Computed values

Crystal & Symmetry & Case & Method & Remark & Result \\
\hline
clean AlAs(110) & - & reaction Mg(C5H5)2(g) → MgC5H5* + C5H5* (dissociative adsorption; MgC5H5 goes to the As atom and C5H5 to the Al atom) at two bonded surface atoms (bare Al and bare As), 1.36 nm² cell & ωB97M-V//r2SCAN+rVV10 & not checked against measurements & ΔE$_{ads}$ before reaction (negative if bound) -1.27 eV; reaction energy for the lowest-energy site found, from separated reactants to product -1.24 eV \\
fluorinated α-Al$_{2}$O$_{3}$ (0001) surface with 15.3 bridging F/nm², after uptake of 2.9 HF/nm² & - & removal of one surface atom as AlF3(g), A = 1.37 nm² per surface cell & RPBE//r2SCAN+rVV10 & not checked against measurements; a rebuilt layer, which a real surface needn't reach; an upper bound & lowest removal energy found among the sites, with any ligands supplied by the surface 1.94 eV \\
the reactant complex of the gas-phase protolysis MoO2I2 + HCOOH → MoO2(HCOO)I + HI & - & singlet & ωB97X-D3(BJ) & - & Mo-I bond length (bond that breaks during the reaction) 2.60 Å; bond order (Mayer) of the Mo–I bond broken on going from reactants to products 1.13; H-O bond length (bond that breaks during the reaction) 0.99 Å; bond order (Mayer) of the H–O bond broken on going from reactants to products 0.91; separation of the molybdenum and oxygen atoms between which the reaction forms a bond 2.44 Å; Mayer bond order of the new Mo–O bond made by the reaction 0.23 \\
SiMe3Cl adsorbed on bare monoclinic WO3(001) & - & associative (non-dissociative) adsorption at 0.92 nm⁻² & ωB97M-V//r2SCAN+rVV10 & not checked against measurements & energy of adsorption, negative when adsorption is favorable -0.82 eV \\
amorphous In-Ga-Zn oxide (In:Ga:Zn = 1:1:2) & - & Ga atom (bonded to 4 O; 3.15 Å from the defect) at interstitial H (charge -1; as a hydroxyl; nearest metals In at 2.5 Å, In at 2.6 Å, In at 2.8 Å, Zn at 2.8 Å and Ga at 3.0 Å) & LAK on r2SCAN geometries & such values missed their lab check; a learned potential made the glass; metals trap two of the electrons, and in HSE06 such forms are almost never as stable as charge +1; includes a lasting rearrangement of the glass & ⁷¹Ga quadrupole coupling C_Q (eQV_zz/h) 22.5 MHz \\
hydroxylated monoclinic ZrO2(-111), with 4.5 bridging OH per nm² & - & reaction O-H* + MoCl5 → O-MoCl4* + HCl at a full inhibitor layer of bis(dimethylamino)dimethylsilane (bound by SiMe2(NMe2)2 + H* → SiC4H12N* + C2H7N; 2.3 per nm²), less one molecule per cell,, 1.33 nm² cell & ωB97M-V//r2SCAN+rVV10 & not checked against measurements & transition-state energy referenced to the reactants at infinite separation -2.01 eV; ΔE‡ (from the adsorbed state) 1.94 eV; final-state energy with products adsorbed, relative to reactants at infinite separation -3.60 eV; E(separated products) − E(separated reactants) -3.27 eV \\
Heusler Cu$_{2}$TiAl & - & (001)-oriented single crystal, current in the (001) plane at 90° to [110], completely diffuse boundary scattering at the surfaces & r2SCAN + a Boltzmann size-effect model & not checked against measurements; its bulk resistivity comes from a calculation that missed its lab check & ρ$_{film}$ (5 nm, 295 K) 23.6 micro-ohm cm; ρ$_{film}$ (10 nm, 295 K) 19.7 micro-ohm cm; ρ$_{film}$ (20 nm, 295 K) 17.6 micro-ohm cm \\
gaseous [GaMe]2 & - & - & PBE0-D3(BJ) & - & dipole moment 1.02 D; highest occupied molecular orbital eigenvalue, ε$_{HOMO}$ -5.56 eV; calculated E$_{LUMO}$ − E$_{HOMO}$ 3.42 eV; ZPE 181.8 kJ/mol; S° at T = 298 K 380 J/(mol K); harmonic wavenumber of the strongest infrared band 579 cm^-1 \\
amorphous In-Ga-Zn oxide (In:Ga:Zn = 1:1:4) & - & O atom (bonded to 3 In and 1 Zn at 2.08 to 2.27 Å), defect-free, quenched sample 3 & DFT-r2SCAN & such values missed their lab check; a learned potential made the glass; the sign means little, as η is near 1 & ¹⁷O quadrupolar coupling constant C_Q 2.17 MHz; quadrupolar asymmetry 0.93 \\
a-InGaZnO (In:Ga:Zn = 3:1:1) & - & O atom (neighbours Ga at 1.85 Å (which has 4 O), Zn at 1.95 Å (4 O), In at 2.24 Å (6 O), In at 2.30 Å (5 O)), quenched, defect-free, sample ID 4, 1 eV broadening applied, energy calibrant: measured ZnO peak & r2SCAN with a full core hole & such values missed their lab check; a learned potential made the glass & O K-edge absorption threshold (taken at a cross-section of 0.25 Mb) 532.22 eV; centroid energy of the O K-edge absorption spectrum between 528 and 548 eV 538.67 eV; energy of the 1st of 4 peaks in the oxygen K-edge X-ray absorption spectrum 534.8 eV; O K-edge XAS peak position (peak 2 of 4) 537.3 eV; energy of the 3rd of 4 absorption maxima at the oxygen K edge 540.3 eV; O K-edge XAS peak position (4th of 4 peaks) 547.2 eV \\
InGaZnO$_{4}$ (amorphous) & - & Zn atom (bonded to 4 O; 2.98 Å from the defect) at an O vacancy (charge 0; the missing O was bonded to 1 In and 2 Ga; nearest metals Ga at 1.6 Å, Ga at 1.8 Å, In at 2.3 Å, Zn at 2.9 Å and Zn at 3.0 Å) & DFT-r2SCAN & such values missed their lab check; a learned potential made the glass & ⁶⁷Zn NQCC (C_Q) -23.9 MHz; quadrupolar asymmetry 0.68 \\
orthorhombic YNiGa$_{4}$ & Cmcm, orthorhombic & r2SCAN-optimized geometry with lattice parameters a < c < b & DFT-HSE06 & - & G/A (ballistic) across (001) 0.501 ×10¹⁵ S/m²; G/A (ballistic) across (100) 0.538 ×10¹⁵ S/m²; G/A (ballistic) across (010) 0.357 ×10¹⁵ S/m²; G/A (ballistic) across (110) 0.526 ×10¹⁵ S/m²; G/A (ballistic) across (101) 0.520 ×10¹⁵ S/m²; G/A (ballistic) across (011) 0.476 ×10¹⁵ S/m² \\
gas-phase dissociative electron attachment e⁻ + SnF4(OMe2) → SnF3(OMe2) + F⁻ & - & - & r2SCAN-D4//ωB97X-D3(BJ) & not checked against measurements & E$_{th}$ (thermochemical, 0 K) 1.43 eV \\
the reaction Si3H8* → SiH3SiH2SiH2* + H* on Si-terminated Mo3Si(110) & - & - & rev-vdW-DF2 & it probably has a faster way to split & length of the breaking Si-H bond in the transition state 2.36 Å; modulus of the imaginary harmonic frequency of the transition structure on a rigid slab 440 cm^-1; total net Bader charge of the adsorbed species in the TS geometry -0.58 e; ZPE(TS) − ZPE(reactant state) -0.06 eV \\
α-GeSe & Pnma, orthorhombic & carbon replacing selenium & r2SCAN+rVV10 & - & distance between C and its nearest neighbor Ge in the 0 charge state 1.83 Å; off-center displacement of C (charge state 0) 0.63 Å; distance between C and its nearest neighbor Ge in the -2 charge state 2.00 Å; off-center displacement of C (charge state -2) 0.36 Å \\
the reaction Rh(acac)3(g) + AlH3(N(CH3)3)(g) → RhAl(s) + N(CH3)3(g) + 3 CH2CCHCCH(g) + 6 H2O(g) & - & acac: acetylacetonate & ωB97M-V with measured sublimation enthalpies and rev-vdW-DF2's formation energy of the solid & this method missed its lab check & Δ$_{r}$H(298 K) 7.88 eV \\